ZrCoNiSi2 (I-4m2, no. 119) was studied in SevenNet-0 (machine-learned potential), where its formation energy equals -0.8 eV/atom.
TlSbF4 (C2) (-2% biaxial strain in the (001) plane) was studied in MACE-MPA-0 (machine-learned potential), where its energy relative to the unstrained cell equals 0.941 meV/atom and its mean in-plane stress, positive in tension equals -0.337 GPa.
Within AM05+SOC, bismuth oxytelluride (I4/mmm, no. 139) is found to have a density of states within about 0.2 eV of the Fermi level of 0.087 states/eV per atom.
Within PBEsol+D3(BJ), LiNO2 (Imm2, no. 44) is found to have a volume of 10 Å³/atom.
Within DFT-PBEsol, Cs2CdS2 (Ibam) is found to have a formation energy of -1.0 eV/atom.
Within MACE-MPA-0 (machine-learned potential), spinel MgAl2Se4 is found to have a volume of 23 Å³/atom.
La2PdZnAs2O2 (P-4m2, no. 115) (+0.8% biaxial strain in the (110) plane) was studied in DFT-PBEsol, where its density of states within about 0.2 eV of the Fermi level equals 0.444 states/eV per atom, its energy relative to the unstrained cell equals 0.972 meV/atom and its mean in-plane stress, positive in tension equals 1.057 GPa.
Within SevenNet-0 (machine-learned potential), SiWO5 (C2/c, no. 15) is found to have a shear modulus (Hill average) of 43.65 GPa, a Young's modulus (Hill average) of 108.5 GPa, a Poisson's ratio (Hill average) of 0.243, a longitudinal speed of sound in a polycrystal of 4.980 km/s, a transverse speed of sound in a polycrystal of 2.901 km/s and an elastic Debye temperature of 403.9 K.